Task: estimate the r²SCAN+rVV10 result for the (10-12) surface of Ca5Nb4O15 (P-3m1) (remark: perhaps lowered by a distortion).
Answer: specific surface energy 1.09 J/m²

Task: estimate the DFT (r2SCAN) result for FeAl6Si2 (P-62m).
Answer: modulus of rigidity 65 GPa and E-modulus 161 GPa